When a single Y_ad on clean W2N(001) (β-Mo2N type, tetragonal) is calculated with transition-state theory on rev-vdW-DF2 (remark: the same calculation in r2SCAN+rVV10 missed its lab check on barriers; the surface is metastable, as it has a lower form), the per-path rate constant for hopping in the lowest-barrier direction at 25 °C is 1.1 s⁻¹, the per-path rate constant for hopping in the lowest-barrier direction at 100 °C is 310 s⁻¹, the per-path rate constant for hopping in the lowest-barrier direction at 250 °C is 200000 s⁻¹ and the per-path rate constant for hopping in the lowest-barrier direction at 400 °C is 6.9e+06 s⁻¹. We ran rev-vdW-DF2 on the TS for inward diffusion of B at W(100) (1.2 B atoms/nm², between its most stable site on the surface and that up to 2.15 Å deep) (remark: the saddle leads to a state with a displaced host atom) and found that its B height above the topmost atoms of the clean surface is 0.31 angstrom, its B–W NN distance is 2.18 angstrom and its QTAIM charge of B is -0.72 e. We ran binary-encounter-Bethe (BEB) theory on G0W0 levels//ωB97X-D3(BJ) on gaseous RuCp(dmpd) (name: (cyclopentadienyl)(2,4-dimethylpentadienyl)ruthenium) (remark: not checked against measurements) and found that its peak value of the total electron ionisation cross-section Q_ion is 39.4 Å² and its position of the maximum in the electron ionisation cross-section is 70 eV. When the Si-Ta pair (Si_Hf–Ta_Hf) in monoclinic hafnium oxide in P2_1/c, No. 14 (charge +1) is calculated with DFT-r2SCAN (remark: such values missed their lab check), the initial-state O 1s BE shift vs. pristine bulk (one atom at 1.6 Å from the defect center, lower-valued of 2 distinct environments there) is -0.21 eV, the initial-state O 1s core-level binding energy shift relative to the pristine crystal for an atom 1.6 Å from the defect center (higher value of 2 inequivalent site types at that distance) is -0.02 eV, the O 1s XPS binding energy shift from the pristine host (initial-state approximation, one atom 2.0 Å away from the defect center) is 0.73 eV, the initial-state O 1s BE shift vs. pristine bulk (one atom at 2.4 Å from the defect center, lower-valued of 2 distinct environments there) is 0.45 eV, the initial-state O 1s core-level binding energy shift relative to the pristine crystal for an atom 2.4 Å from the defect center (higher value of 2 inequivalent site types at that distance) is 0.82 eV and the O 1s XPS binding energy shift from the pristine host (initial-state approximation, one atom 2.7 Å away from the defect center) is 0.30 eV. We ran DFT-HSE06 on an N vacancy with added H and F near the interface of Si3N4 on the polar faces of GaN (1.4 Å into the GaN from interface 1, the Ga face, (0001), of GaN against Si3N4) (remark: one site in one model) and found that its total spin magnetic moment (q = +1) is 0.00 μ_B. When a surface Co atom (bonded to 9 Co, and to C and Al of the adsorbate; 0.1 Å above the adsorbate-free surface's top heavy atom) beside the adsorbed product of the step AlMe* → Al* + Me* (earlier: AlMe3 monomer dissociates at its bond to Me, then the fragment gives Me to the face) on bare Co(0001) (coverage 1.19 per nm²) is calculated with r²SCAN+rVV10 (remark: the product may have lower forms), the smallest bond length d(Co–Co) is 2.47 angstrom, the longest Co-Co bond distance is 2.51 angstrom, the interatomic distance of the Co-C bond (substrate to adsorbate) is 2.23 angstrom and the interatomic distance of the Co-Al bond (substrate to adsorbate) is 2.86 angstrom. We ran LC-ωPBE-D3(BJ)/SMD//B3LYP-D4 on the breaking of the Ge-O bond in a cluster model of GeO2, Ge(OGeH3)2(OH)-OGeH3, by aqueous H2O2 along a pathway that preserves the latter's O-O bond (3 further explicit waters, etchant at 1 mol/L, associative path) (remark: this method missed its lab check; in ωB97M-V/SMD it lies below a neighboring minimum, so is no barrier from that side) and found that its free energy of activation from the separated reactants to the first transition state at 25 °C (Ge–O bond formation with 2 hydrogen transfers) is 68.7 kJ/mol and its relative free energy of the second transition structure (H transfer) at 25 °C, with the sum of the isolated reactants set to zero is 67.2 kJ/mol. When a Ce substitutional on In (Ce_In) in ZnInGaO4 (indium gallium zinc oxide) in R3m, No. 160 (ordered model, charge +1, no free-carrier scattering, 1e20 defects/cm³) is calculated with HSE06 (partly with r²SCAN force constants) + T-matrix and Boltzmann transport (remark: the same calculation in r2SCAN missed its lab check on dopants that give free carriers; the defect's scattering is probably a little low; the real, disordered material conducts heat much less well), the lattice thermal conductivity perpendicular to the c axis at 300 K is 25.5 W/(m K) and the lattice contribution to the thermal conductivity in the c direction at 300 K is 16.8 W/(m K). We ran HSE06 on r²SCAN+rVV10 geometries on monoclinic (P21/c) HfO2 with Sc on 3.12% of the cation sites and P on 3.12% of the cation sites (stress-free, one quasi-random Hf30ScPO64 cell) (remark: not checked against measurements) and found that its energy of the highest filled state with respect to the polar Pca2_1 phase's, with the anions as the alignment reference is 0.04 eV and its anion-aligned conduction band edge, with the polar Pca21 phase's conduction band edge as zero is -0.11 eV. When gas-phase ligand exchange between PtF6 and SiCl4 to form PtClF5 and SiCl3F is calculated with ωB97M-V//ωB97X-D3(BJ) (remark: not checked against measurements; strong spin-orbit coupling is left out), the ΔH of reaction at 298 K is -130.9 kJ/mol, the free enthalpy of reaction ΔrG at 100 °C and 1 bar is -141.5 kJ/mol, the free enthalpy of reaction ΔrG at 200 °C and 1 bar is -144.4 kJ/mol, the free enthalpy of reaction ΔrG at 300 °C and 1 bar is -147.3 kJ/mol and the free enthalpy of reaction ΔrG at 400 °C and 1 bar is -150.2 kJ/mol. We ran DFT-PBEsol on CoAl (cobalt aluminide) in Pm-3m, No. 221 (in shear on (112) along [-1-11], other stresses relaxed) and found that its true stress in shear at 42% strain is 12.3 GPa and its true stress in shear at 45.5% strain is 11.7 GPa. We ran optB88-vdW on rev-vdW-DF2 geometries on an ordered monolayer of the amine C10H6F17N (R-NH2 → RNH2*, R = 1H,1H,2H,2H-perfluorodecyl) on bare (111)-oriented gold surface (remark: this kind of calculation missed its lab check; without the herringbone reconstruction) and found that its surface density that minimises the energy per adsorbed molecule (2.29, 2.75 and 3.43 compared) is 2.75 molecules/nm².